- amorphous oxide of Ga and Zn in the atomic ratio 2:1, O atom (neighbours Ga at 1.85 Å (which has 5 O), Zn at 1.93 Å (4 O), Zn at 2.02 Å (4 O)), defect-free, quenched sample 5, 1 eV broadening, energy scale calibrated to ZnO's measured peak: r2SCAN with half a core hole (remark: such values missed their lab check; a learned potential made the glass) O K-edge absorption onset at a cross section of 0.25 Mb 532.06 eV, O K-edge XAS centroid (528–548 eV) 538.84 eV, 1st peak energy in O K-XANES (of 3 peaks) 534.8 eV, O K-edge absorption peak energy (2nd of 3 peaks) 540.9 eV, oxygen K-edge NEXAFS peak position (3rd peak out of 3) 543.4 eV
- amorphous In-Ga-Zn oxide (In:Ga:Zn = 3:1:1), O atom (neighbours In at 2.01 Å (which has 4 O), In at 2.14 Å (5 O), In at 2.24 Å (6 O); 2.52 Å from the defect) at an O vacancy (charge 0; the missing O was bonded to 2 In and 1 Ga; nearest metals In at 1.6 Å, Ga at 1.7 Å, In at 2.2 Å, In at 3.1 Å and Zn at 3.5 Å), 1 eV broadening, energy scale calibrated to ZnO's measured peak: r2SCAN with a full core hole (remark: such values missed their lab check; a learned potential made the glass) O K-edge absorption onset at a cross section of 0.25 Mb 530.89 eV, O K-edge XAS centroid (528–548 eV) 538.19 eV, 1st peak energy in O K-XANES (of 4 peaks) 533.6 eV, O K-edge absorption peak energy (2nd of 4 peaks) 537.7 eV, oxygen K-edge NEXAFS peak position (3rd peak out of 4) 539.7 eV, energy position of peak 4 of 4 in the O K-edge X-ray absorption near-edge structure 546.7 eV
- amorphous Ga-Zn oxide (Ga:Zn = 1:2), O atom (neighbours Zn at 1.89 Å (which has 3 O), Zn at 1.98 Å (4 O), Zn at 2.08 Å (4 O), Zn at 2.12 Å (4 O)), defect-free, quenched sample 4, 1 eV broadening, energy scale calibrated to ZnO's measured peak: r2SCAN with a full core hole (remark: such values missed their lab check; a learned potential made the glass) O K-edge absorption onset at a cross section of 0.25 Mb 531.77 eV, O K-edge XAS centroid (528–548 eV) 538.71 eV, 1st peak energy in O K-XANES (of 4 peaks) 533.5 eV, O K-edge absorption peak energy (2nd of 4 peaks) 537.0 eV, oxygen K-edge NEXAFS peak position (3rd peak out of 4) 542.1 eV, energy position of peak 4 of 4 in the O K-edge X-ray absorption near-edge structure 544.4 eV
- amorphous oxide of Ga and Zn in the atomic ratio 1:5, O atom (neighbours Zn at 1.95 Å (which has 4 O), Zn at 2.00 Å (4 O), Zn at 2.01 Å (4 O), Zn at 2.02 Å (4 O)), defect-free, quenched sample 3, 1 eV broadening, energy scale calibrated to ZnO's measured peak: r2SCAN with half a core hole (remark: such values missed their lab check; a learned potential made the glass) O K-edge absorption onset at a cross section of 0.25 Mb 531.89 eV, O K-edge XAS centroid (528–548 eV) 538.97 eV, 1st peak energy in O K-XANES (of 4 peaks) 534.8 eV, O K-edge absorption peak energy (2nd of 4 peaks) 537.0 eV, oxygen K-edge NEXAFS peak position (3rd peak out of 4) 542.6 eV, energy position of peak 4 of 4 in the O K-edge X-ray absorption near-edge structure 544.3 eV
- amorphous oxide of In and Ga in the atomic ratio 2:1, O atom (neighbours Ga at 1.81 Å (which has 4 O), Ga at 1.96 Å (5 O), In at 2.08 Å (6 O)), defect-free, quenched sample 1, 1 eV broadening, energy scale calibrated to ZnO's measured peak: r2SCAN with half a core hole (remark: such values missed their lab check; a learned potential made the glass) O K-edge absorption onset at a cross section of 0.25 Mb 532.19 eV, O K-edge XAS centroid (528–548 eV) 539.07 eV, 1st peak energy in O K-XANES (of 2 peaks) 534.1 eV, O K-edge absorption peak energy (2nd of 2 peaks) 540.0 eV
- amorphous multicomponent oxide with In, Ga and Zn cations in a mole ratio of 3:2:1, mean spectrum of 8 random O atoms, defect-free, quenched sample 5, 1 eV broadening, energy scale calibrated to ZnO's measured peak: r2SCAN with a full core hole (remark: such values missed their lab check; a learned potential made the glass) O K-edge absorption onset at a cross section of 0.25 Mb 531.93 eV, O K-edge XAS centroid (528–548 eV) 538.38 eV, O K-edge XAS peak position (only peak) 534.1 eV
- low-density non-crystalline InGaZnO4 (mass density 4.75 g/cm³), O atom (of a hydroxyl; neighbours In at 2.20 Å (which has 4 O), In at 2.25 Å (5 O), In at 2.34 Å (6 O); H at 0.972 Å; 0.97 Å from the defect) at interstitial H (charge +1; as a hydroxyl; nearest metals In at 2.5 Å, In at 2.6 Å, In at 2.7 Å, Zn at 2.9 Å and Ga at 3.2 Å), 1 eV broadening, energy scale calibrated to ZnO's measured peak: r2SCAN with half a core hole (remark: such values missed their lab check; a learned potential made the glass) O K-edge absorption onset at a cross section of 0.25 Mb 533.33 eV, O K-edge XAS centroid (528–548 eV) 539.76 eV, 1st peak energy in O K-XANES (of 2 peaks) 535.8 eV, O K-edge absorption peak energy (2nd of 2 peaks) 538.4 eV
- amorphous Ga-Zn oxide (Ga:Zn = 5:1), O atom (of a hydroxyl; neighbours Zn at 1.98 Å (which has 5 O), Ga at 2.11 Å (5 O), Ga at 2.18 Å (5 O); H at 0.969 Å; 0.97 Å from the defect) at interstitial H (charge +1; as a hydroxyl; nearest metals Ga at 2.4 Å, Zn at 2.4 Å, Ga at 2.6 Å, Ga at 3.1 Å and Ga at 3.2 Å), 1 eV broadening, energy scale calibrated to ZnO's measured peak: LAK with a full core hole on r2SCAN geometries (remark: such values missed their lab check; a learned potential made the glass) O K-edge absorption onset at a cross section of 0.25 Mb 533.65 eV, O K-edge XAS centroid (528–548 eV) 539.53 eV, 1st peak energy in O K-XANES (of 2 peaks) 535.4 eV, O K-edge absorption peak energy (2nd of 2 peaks) 542.6 eV